According to DFT-r2SCAN, a neutral H interstitial in Tl2InBiBr6 [R3] (30-atom cell, from the pure elements) (remark: doubtful: it includes the strain energy of another functional's geometry) has a formation energy E_f of 1.2 eV.
At the SevenNet-0 (machine-learned potential) level, neutral Sn_Sb (site 2 of 2) in Sc₈SnSb₅ [#82] (28-atom supercell, referenced to the pure elements) shows a formation energy E_f of 0.5 eV.
At the LAK level, neutral Ga_P (site 6 of 6) in Ga₂Al₂P₃As [#1] (32-atom supercell, referenced to the pure elements) (remark: doubtful: it includes the strain energy of another functional's geometry) shows a formation energy E_f of 4.1 eV.
According to DFT (LDA), neutral Al_P (next to 4 Al) in GaAl₃P₂As₂ [#156] (32-atom supercell, referenced to the pure elements) (remark: doubtful: it includes the strain energy of another functional's geometry) has a formation energy E_f of 3.7 eV.
At the LAK level, neutral Hᵢ in Pt₂B [#70] (in the boron-rich limit, using a cell of 24 atoms) (remark: doubtful: it includes the strain energy of another functional's geometry) shows a formation energy E_f of 0.8 eV.
At the DFT (LDA) level, neutral N_Ga (site 1 of 3) in Ga₃SiCN₃ [#6] (32-atom supercell, referenced to the pure elements) (remark: doubtful: it includes the strain energy of another functional's geometry) shows a formation energy E_f of 5.9 eV.
According to DFT-PBEsol, neutral V_Sb (site 1 of 3) in In₂PSb [#156] (36-atom supercell, referenced to the pure elements) has a formation energy E_f of 1.8 eV.
At the DFT-r2SCAN level, neutral Ir_Co (site 1 of 3) in Mo₂Ir₃Co₃ [#6] (32-atom supercell, referenced to the pure elements) shows a formation energy E_f of -0.5 eV.
According to r2SCAN+D3(BJ), neutral Cu_Ga (8-fold site) in MgCu₅Ga₂ [#123] (32-atom supercell, referenced to the pure elements) (remark: doubtful: it includes the strain energy of another functional's geometry) has a formation energy E_f of 0.6 eV.
According to DFT-PBEsol, neutral V_Br in CsI₂Br [#62] (32-atom supercell, referenced to the pure elements) has a formation energy E_f of 1.5 eV.
According to DFT-HSE06, neutral Al_Ag (5-fold site) in BaAg₂Al₂ [#129] (30-atom supercell, referenced to the pure elements) (remark: doubtful: it includes the strain energy of another functional's geometry) has a formation energy E_f of -0.5 eV.
At the r2SCAN+SOC level, neutral V_Pt (13-fold site) in SrPt₄B [#191] (36-atom supercell, referenced to the pure elements) shows a formation energy E_f of 1.7 eV.
At the DFT-PBEsol level, neutral Geᵢ in Ge₂Si [#20] (in the germanium-rich limit, using a cell of 24 atoms) shows a formation energy E_f of 2.1 eV.
At the SevenNet-l3i5 (machine-learned potential) level, neutral Ta_Fe in Ta₂Fe₃Co [#166] (24-atom supercell, referenced to the pure elements) shows a formation energy E_f of 0.6 eV.
At the MACE-MPA-0 (machine-learned potential) level, neutral V_Si (site 11 of 12) in Si₆C [#160] (in the silicon-rich limit, using a cell of 42 atoms) shows a formation energy E_f of 1.7 eV.
At the DFT-HSE06 level, neutral V_Ca in CaScCuS₂Te [#63] (36-atom supercell, referenced to the pure elements) (remark: doubtful: it includes the strain energy of another functional's geometry) shows a formation energy E_f of 4.3 eV.
According to r2SCAN+D3(BJ)-ATM, neutral Oᵢ in BaMgAu₂Zn₂ [#12] (24-atom supercell, referenced to the pure elements) has a formation energy E_f of -3.5 eV.
At the rVV10 level, a neutral Se vacancy (site 4 of 5) in Ga8Se5S3 [P3m1] (48-atom cell, from the pure elements) shows a formation energy E_f of 2.5 eV.
At the r2SCAN+SOC level, neutral Seᵢ in Y₆CSe₅ [#12] (36-atom supercell, referenced to the pure elements) (remark: doubtful: it includes the strain energy of another functional's geometry) shows a formation energy E_f of 1.1 eV.
According to DFT-PBEsol, neutral V_Pt in MgPt₂Ga [#123] (32-atom supercell, referenced to the pure elements) has a formation energy E_f of 1.8 eV.
At the DFT-PBEsol level, neutral V_Zn (site 2 of 2) in Pd₅AgZn₄ [#123] (40-atom supercell, referenced to the pure elements) shows a formation energy E_f of 2.0 eV.
According to DFT-r2SCAN, neutral V_In in Y₂IrIn [#123] (32-atom supercell, referenced to the pure elements) has a formation energy E_f of 1.5 eV.
According to DFT-r2SCAN, neutral Ge_C (site 1 of 3) in GeSi₂C₃ [#8] (54-atom supercell, referenced to the pure elements) (remark: doubtful: the cell isn't fully relaxed) has a formation energy E_f of 1.9 eV.
At the DFT-PBEsol level, a neutral Sb vacancy in InGa2AlSb4 [I-42m] (32-atom cell, from the pure elements) shows a formation energy E_f of 2.5 eV.
At the r2SCAN+SOC level, a neutral Ag-on-In antisite (site 1 of 2) in Au12AgIn3 [Amm2] (32-atom cell, from the pure elements) (remark: doubtful: it includes the strain energy of another functional's geometry) shows a formation energy E_f of 0.4 eV.
At the DFT-PBEsol level, a neutral Zr vacancy in Zr3IrGa5 [P31m] (27-atom cell, from the pure elements) shows a formation energy E_f of 2.7 eV.
At the r2SCAN+SOC level, a neutral Nb-on-Ti antisite in Ti2NbAl9 [I4/mmm] (48-atom cell, from the pure elements) (remark: doubtful: it includes the strain energy of another functional's geometry) shows a formation energy E_f of -0.2 eV.
At the PET-OMat-S (machine-learned potential) level, a neutral P vacancy (site 1 of 4) in In7GaP4As4 [R3m] (48-atom cell, from the pure elements) shows a formation energy E_f of 2.2 eV.
According to r2SCAN+SOC, a neutral Bi-on-Ag antisite (4-fold site) in Ba2YAg3Bi4 [P-4m2] (30-atom cell, from the pure elements) (remark: doubtful: it includes the strain energy of another functional's geometry) has a formation energy E_f of -0.1 eV.
According to DFT-HSE06, neutral V_O (next to 1 W) in WO₃ [#193] (in the oxygen-rich limit, using a cell of 24 atoms) (remark: doubtful: it includes the strain energy of another functional's geometry) has a formation energy E_f of 4.9 eV.
According to DFT-HSE06, a neutral Ca-on-Au antisite in Ca2PtAu [Amm2] (24-atom cell, from the pure elements) (remark: doubtful: it includes the strain energy of another functional's geometry) has a formation energy E_f of 2.6 eV.
At the DFT-HSE06 level, a neutral Zn vacancy (next to 4 S) in Cd3ZnS3Te [P1] (32-atom cell, from the pure elements) (remark: doubtful: it includes the strain energy of another functional's geometry) shows a formation energy E_f of 4.6 eV.